Ga<sub>7</sub>AlAs<sub>8</sub> (F-43m), cobalt substitutional on gallium, an ordered alloy, on the 4a site with 4 As neighbours at a mean 2.46 Å
functional: HSE06
shortest Co–As separation, defect charge 0: 2.41 angstrom
Co displacement from the ideal lattice site, charge state 0: 0.02 angstrom
shortest Co–As separation, defect charge -1: 2.41 angstrom
Co displacement from the ideal lattice site, charge state -1: 0.03 angstrom